Formula & Case & Theory & Remark & ¹⁷O QCC (C_Q) [MHz] \\
\hline
low-density a-InGaZnO4 model with ρ = 4.75 g·cm⁻³ & O atom (bonded to 1 In, 1 Ga and 1 Zn; 2.65 Å from the defect) at an O vacancy (charge 0; the missing O was bonded to 1 In, 1 Ga and 1 Zn; nearest metals In at 1.6 Å, Ga at 1.7 Å, Zn at 1.8 Å, In at 3.7 Å and Zn at 4.0 Å) & LAK on r²SCAN geometries & such values missed their lab check; a learned potential made the glass & 5.05 \\